Simulation summary

| Crystal | Space group | Method | Result | expt. |
|---|---|---|---|---|
| TiSn₂O₆ | C222 | PBEsol | density ρ 3.221 g/cm³; avg. NN distance r_NN 1.861 angstrom; a-axis lattice constant 5.958 angstrom; unit-cell parameter b 10.20 angstrom; cell length c 6.470 angstrom; average bond length from Ti to its 4 closest atoms 1.800 angstrom | - |
| SeS | P4/mmm | LDA | density ρ 4.927 g/cm³; avg. NN distance r_NN 2.610 angstrom; average bond length from S to its 6 closest atoms 2.656 angstrom; average bond length from Se to its 6 closest atoms 2.656 angstrom | SeS (phase not stated): density 3.2 g/cm³ |
| Li₆VBr₈ | Fm3̄m | r2SCAN | density ρ 3.745 g/cm³; avg. NN distance r_NN 2.690 angstrom; a-axis lattice constant 10.91 angstrom; average bond length from Br to its 5 closest atoms 2.716 angstrom | - |
| Y₄TiNi₃O₁₂ | P1̄ | PBE | density ρ 5.779 g/cm³; avg. NN distance r_NN 2.024 angstrom; a-axis lattice constant 5.247 angstrom; unit-cell parameter b 5.620 angstrom; cell length c 7.518 angstrom; average bond length from Ti to its 6 closest atoms 1.965 angstrom | - |